Simulation summary

PBE run on Cu3GeSe4, nanosheet finished: avg. NN distance rNN = 2.462 Å, distance between the outermost atomic planes = 1.932 Å, a-axis length = 6.685 Å, Cu-site bond length averaged over the 4 nearest neighbours = 2.426 Å
PBEsol run on orthorhombic InAlPSb [Pmm2, #25], pressurized to 1.5 GPa finished: longest In–neighbour distance in the first coordination sphere = 3.225 Å, volumetric strain = -2.119 %